DFT results

| Crystal | Symmetry | Case | Theory | Result | experiment |
|---|---|---|---|---|---|
| RhLaO$_{3}$ | Cmcm | - | r²SCAN | density 7.80 g/cm³; energy above competing phases 65 meV/atom; cohesive energy 5.90 eV/atom | RhLaO3 (perovskite, Pnma): density 7.866 g/cm³ (from unit-cell volume) |
| Dy2PdGe | P21/m | - | r²SCAN | density 9.21 g/cm³; energy above competing phases 16 meV/atom; states at Fermi level 0.20 per eV per atom | - |
| Zr2B | R-3m | - | r2SCAN+rVV10 | density 6.33 g/cm³; energy above competing phases 35 meV/atom; cohesive energy 6.60 eV/atom; states at Fermi level 0.52 per eV per atom | - |
| alpha-Al$_{2}$BaGe$_{2}$ | - | - | r2SCAN+rVV10 | density 4.69 g/cm³; cohesive energy 4.07 eV/atom; states at Fermi level 0.057 per eV per atom | - |
| Ag$_{32}$TiY$_{31}$ | Im-3m | - | DFT-LDA | density 7.39 g/cm³; energy above competing phases 16 meV/atom; states at Fermi level 0.63 per eV per atom | - |
| Ni$_{9}$CuO$_{10}$ | P-1 | - | r2SCAN+U | density 6.80 g/cm³; energy above competing phases 26 meV/atom | - |
| Ti$_{36}$O | P-3m1 | spin polarization neglected | r²SCAN | density 4.61 g/cm³; cohesive energy 4.78 eV/atom; states at Fermi level 0.768 per eV per atom | - |
| MgOHF | Pnma | - | r2SCAN+rVV10 | density 2.83 g/cm³; energy above competing phases -5 meV/atom; cohesive energy 4.63 eV/atom | MgOHF (phase not stated): density 2.743 g/cm³ (X-ray density, X-ray cell volume) |
| Ni$_{2}$TaTe$_{2}$ | Pnma | - | r2SCAN+rVV10 | density 9.30 g/cm³; energy above competing phases 3 meV/atom; cohesive energy 5.02 eV/atom; states at Fermi level 0.46 per eV per atom | - |
| LiGe3SbTe5 | Cm | no spin | r2SCAN+rVV10 | density 5.93 g/cm³; cohesive energy 3.11 eV/atom; states at Fermi level 0.01 per eV per atom | - |
| Lu5Ge3 | P63/mcm | - | r²SCAN | density 9.97 g/cm³; energy above competing phases -65 meV/atom; cohesive energy 5.03 eV/atom; states at Fermi level 0.43 per eV per atom | - |
| Pt$_{3}$Si$_{2}$ | Cmcm | - | r²SCAN | density 14.21 g/cm³; energy above competing phases 71 meV/atom; cohesive energy 5.94 eV/atom; states at Fermi level 0.30 per eV per atom | - |
| Fe3Co3Si2 | R3m | - | r2SCAN+rVV10 | density 7.72 g/cm³; energy above competing phases -3 meV/atom; cohesive energy 5.32 eV/atom; states at Fermi level 0.18 per eV per atom | - |
| Mn5Fe | P4/mmm | - | r²SCAN | density 6.59 g/cm³; energy above competing phases 37 meV/atom; cohesive energy 3.43 eV/atom; states at Fermi level 0.75 per eV per atom | - |
| Sr$_{3}$Te$_{4}$ | C2/m | - | r2SCAN+rVV10 | density 4.82 g/cm³; energy above competing phases 229 meV/atom; cohesive energy 3.76 eV/atom | - |
| GaZn$_{8}$TaSi$_{6}$Sb$_{16}$ | I-4 | spin polarization neglected | HSEsol | density 5.51 g/cm³ | - |